DFT results

intermetallic Li3Al2 in R-3m by rev-vdW-DF2 => volumetric mass density 1.55 g/cm³, formation energy with respect to competing phases -7 meV per atom, DOS at the Fermi level 0.20 per eV per atom
tetragonal PdBi2 by isotropic Eliashberg theory in PBEsol => superconducting critical temperature T_c from the isotropic Eliashberg equations 2.9 K [lab value: superconducting temperature 5.1 K (β, single crystal, electrical resistivity)]